Crystal & Symmetry & Case & Functional & Remark & Result \\
\hline
CaIrNiP2 & I-4m2 & As dopant on a P site, 1 in 10 & GGA-PBEsol & - & density of states N(E) averaged over approximately EF ± 0.4 eV 0.533 states/eV per atom \\
Nb3Ru4Ga & R-3m & - & M11-L & - & density of states N(E) averaged over approximately EF ± 0.4 eV 0.677 states/eV per atom \\
Hf2Ta2C3 & R3m & - & HSE & doubtful: the average over energy may be far from the value at the Fermi level itself, and can even change the other way & density of states N(E) averaged over approximately EF ± 0.4 eV 0.298 states/eV per atom \\
Mg5PdZn2 & Fmmm & neutral Mg vacancy (6-fold site), 32-atom cell & HSE & - & density of states N(E) averaged over approximately EF ± 0.4 eV 0.295 states/eV per atom \\
Hf4Se7Te & P3m1 & - & r²SCAN+rVV10 & doubtful: the average over energy may be far from the value at the Fermi level itself, and can even change the other way & density of states N(E) averaged over approximately EF ± 0.4 eV 0.156 states/eV per atom \\
WPd6Zn & P4/mmm & - & HSEsol & - & density of states N(E) averaged over approximately EF ± 0.4 eV 0.274 states/eV per atom \\
CaPd12 & P6/mmm & Ni dopant on a Pd site (10-fold site), 1 in 36 & GAM & - & density of states N(E) averaged over approximately EF ± 0.4 eV 1.465 states/eV per atom; spin polarization P close to the Fermi level -14.77 %; maximum site-projected spin moment 0.968 μ_B \\
TaZn3 & P63/mmc & Nb substituting for Ta (site 2 of 2), 1 in 12 & WC & - & density of states N(E) averaged over approximately EF ± 0.4 eV 0.353 states/eV per atom \\
Li3PdGa2Al3 & P-62m & - & optB88-vdW & - & density of states N(E) averaged over approximately EF ± 0.4 eV 0.296 states/eV per atom \\
Nb3Mo3AgAl & R3 & - & HSE & - & density of states N(E) averaged over approximately EF ± 0.4 eV 0.784 states/eV per atom; Hill-averaged shear modulus GH 74.50 GPa; E_Hill 199.2 GPa; C11 300.3 GPa; C12 138.9 GPa; C13 165.9 GPa \\
Cu2ZnGeS2Te2 & Fmm2 & Si substituting for Ge, 1 in 4 & HSEsol & - & density of states N(E) averaged over approximately EF ± 0.4 eV 0.028 states/eV per atom \\
Ta2Si & I4/mcm & Sn dopant on a Si site, 1 in 8 & optB88-vdW & - & density of states N(E) averaged over approximately EF ± 0.4 eV 0.621 states/eV per atom \\
In4HgSe3 & Pmn21 & neutral Hg-on-In antisite (site 1 of 3), 32-atom cell & GGA-PBEsol & - & density of states N(E) averaged over approximately EF ± 0.4 eV 0.284 states/eV per atom \\
CoCu8 & Immm & - & r²SCAN & - & density of states N(E) averaged over approximately EF ± 0.4 eV 0.342 states/eV per atom; spin polarization P close to the Fermi level -15.43 %; maximum site-projected spin moment 1.810 μ_B \\
Cu2PtNiAl4 & P4/mmm & - & optB88-vdW & - & density of states N(E) averaged over approximately EF ± 0.4 eV 0.233 states/eV per atom \\
TiMoC & R3m & Cr dopant on a Mo site (site 2 of 2), 1 in 8 & MS-PBEl & - & density of states N(E) averaged over approximately EF ± 0.4 eV 0.721 states/eV per atom \\
MAX-phase Ta2GaC & - & S dopant on a C site, 1 in 8 & r²SCAN & - & density of states N(E) averaged over approximately EF ± 0.4 eV 0.387 states/eV per atom \\
AgInSe2 & R-3m & Pt dopant on an Ag site, 1 in 7 & r²SCAN & - & density of states N(E) averaged over approximately EF ± 0.4 eV 0.258 states/eV per atom \\
φ-Mn3Al10 & - & Co dopant on an Al site (12-fold site), 1 in 20 & HSE & - & density of states N(E) averaged over approximately EF ± 0.4 eV 0.341 states/eV per atom; spin polarization P close to the Fermi level -1.82 %; total spin magnetic moment of the cell 20.17 μ_B; maximum site-projected spin moment 3.494 μ_B \\
BaYIn2 & P4/mmm & neutral Ba vacancy, 32-atom cell & GGA-PBEsol & - & density of states N(E) averaged over approximately EF ± 0.4 eV 0.667 states/eV per atom \\
W3CoB3 & Cmcm & - & OFR2 & - & density of states N(E) averaged over approximately EF ± 0.4 eV 0.426 states/eV per atom \\
Zr5Ru & P4/mmm & Y dopant on a Zr site (site 3 of 3), 1 in 20 & BEEF-vdW & - & density of states N(E) averaged over approximately EF ± 0.4 eV 1.184 states/eV per atom \\
Mg2Pd9Au & P4/mmm & - & r²SCAN & - & density of states N(E) averaged over approximately EF ± 0.4 eV 0.821 states/eV per atom \\
CdHgO2 & Pmmn & - & mBEEF & - & density of states N(E) averaged over approximately EF ± 0.4 eV 0.287 states/eV per atom \\
Ir2PtNiAl4 & P4mm & Zn substituting for Ir (8-fold site), 1 in 8 & LDA & - & density of states N(E) averaged over approximately EF ± 0.4 eV 0.305 states/eV per atom \\
Mg2Au3Bi & P4/mmm & As dopant on a Bi site, 1 in 4 & r²SCAN & - & density of states N(E) averaged over approximately EF ± 0.4 eV 0.358 states/eV per atom \\
6R-TaS2 & - & Hf dopant on a Ta site (site 1 of 2), 1 in 8 & BEEF-vdW & doubtful: the cells may differ in a second way, such as a distortion that only some of them made, so their differences needn't come from the stated change & density of states N(E) averaged over approximately EF ± 0.4 eV 0.462 states/eV per atom \\
YCu2Al3 & P6/mmm & Hg dopant on an Al site, 1 in 18 & HSE12s & - & density of states N(E) averaged over approximately EF ± 0.4 eV 0.223 states/eV per atom \\
Ta3B2 & P4/mbm & Ga dopant on a B site, 25% Ga & GGA-PBEsol & doubtful: the average over energy may be far from the value at the Fermi level itself, and can even change the other way & density of states N(E) averaged over approximately EF ± 0.4 eV 0.327 states/eV per atom \\
Fe2CoSn & F-43m & - & r²SCAN & - & density of states N(E) averaged over approximately EF ± 0.4 eV 0.725 states/eV per atom; spin polarization P close to the Fermi level -52.33 %; maximum site-projected spin moment 2.955 μ_B \\
tetragonal YSi2 & - & - & HSE & - & density of states N(E) averaged over approximately EF ± 0.4 eV 0.368 states/eV per atom \\
Ca3Pd4Al4 & I-42m & neutral Al antisite on the Pd site, 33-atom cell & SCAN+rVV10 & - & density of states N(E) averaged over approximately EF ± 0.4 eV 0.420 states/eV per atom \\